Simulation summary

## Ga3AsP2 (space group P2_1), Ga-site Si (site 2 of 3), site fraction 1/12
PBEsol results
calculated largest gap near EF: 0.705 eV
calculated electronic gap between occupied and empty levels: 0.000 eV

## moissanite-6H (carborundum)
r2SCAN+D3(BJ)-ATM results
calculated largest gap near EF: 2.388 eV
calculated electronic gap between occupied and empty levels: 2.388 eV
measured: band gap = 2.86 eV (α (mainly 6H), 298 K)

## AlBNP (space group P-6m2), Ti substituting for Al, 1 in 9
r2SCAN+rVV10 results
remark: doubtful: the moment doesn't fit the electron count, so bands are partly filled on this k-mesh
calculated largest gap near EF: 0.376 eV
calculated electronic gap between occupied and empty levels: 0.000 eV

## ordered Sc0.25In0.25Al0.5N (space group P2/m)
PBE0 results
calculated largest gap near EF: 3.831 eV
calculated electronic gap between occupied and empty levels: 3.831 eV